First-principles data

HgInSbSe [R3m] (cell parameters taken from CdInSbSe) was studied in SevenNet-l3i5 (machine-learned potential), where its elastic constant C44 equals 11.85 GPa, its Poisson's ratio (Hill average) equals 0.360, its longitudinal speed of sound in a polycrystal equals 3.025 km/s, its transverse speed of sound in a polycrystal equals 1.416 km/s and its elastic Debye temperature equals 147.0 K.
Al6Pb5 [R-3c] was studied in DFT (PBEsol), where its calculated band gap equals 0.00 eV.
CoPt7Si2 [I4/mmm] was studied in MS0, where its magnetic moment equals 0.26 μB per atom.
Within HSE06 hybrid DFT, wurtzite-derived Mg2PN3 ((100) in-plane biaxial strain of +2.4%) is found to have a calculated smallest direct gap of 5.747 eV, a hole mass (harmonic mean over directions) of 1.134 m_e and a mean in-plane stress, positive in tension of 7.261 GPa.